r2SCAN meta-GGA gives the (110) face of orthorhombic ordered Mg0.5Zn0.5S (Pmc2_1) (outermost layer MgZnS2, subsurface MgZnS2) a S surface-atom displacement along the outward normal, referenced to the slab center of 0.12 Å, a Zn surface-atom displacement along the outward normal, referenced to the slab center of -0.57 Å and a Mg surface-atom displacement along the outward normal, referenced to the slab center of -0.37 Å.